Calculated properties

Calculations on gallium on the silicon site next to a germanium-site vacancy in zinc-blende SiGe (alloy with ordered site occupancy, spin-only moment 0 μ_B at charge state +1, 1 μ_B at charge state 0) with DFT (r2SCAN) (remark: the same atoms are lower as another defect; one charge would lose its carrier to a band; this method missed its lab check) yield a (+/0) donor level above the valence band of -0.03 eV and a (+/0) donor level below the conduction band of 0.81 eV. With ωB97M-V/C-PCM//B3LYP-D4, we obtain for the OH⁻/N(CH3)4⁺ etching of the Si-H bond of the Si(GeH3)3-H cluster (model for SiGe) in water (reactants plus 3 explicit H2O, preformed etchant complex conc. 1 M, associative mechanism) (remark: this method missed its lab check; the change with temperature is unreliable) a log10 of the per-bond transition state theory rate in s⁻¹ at 80 °C with 1 M preformed etchant complex of -1.3. With HSE06 (relaxed in HSE06), we obtain for interstitial O in amorphous In-Ga oxide (In:Ga = 1:2) (at a site where it rests at charge 0 as a peroxide ion, with O bonded to Ga at 1.95 Å, In at 2.18 Å, and O bonded to In at 2.14 Å, In at 2.15 Å) (remark: a learned potential made the glass; not checked against measurements, and a related check on crystals missed; one site in one model; includes a lasting rearrangement of the glass) an effective two-electron correlation energy (U_eff) of -1.49 eV. With DFT (r2SCAN), we obtain for niobium on the hafnium site next to silicon on the hafnium site in m-HfO2 (charge 0, C1 symmetry, local vibrational mode: the 2nd highest of 2, mainly a stretch of O-Si) (remark: its lab check passed, but had no case like this; may lie within the host's longitudinal optical band) an isotopic shift Δν in the harmonic approximation (³⁰Si relative to ²⁸Si at the Si atom of the defect) of -7.0 cm-1 and a Δω_harm (¹⁶O → ¹⁸O at an O site 1.66 Å from the defect Si) of -27.1 cm-1.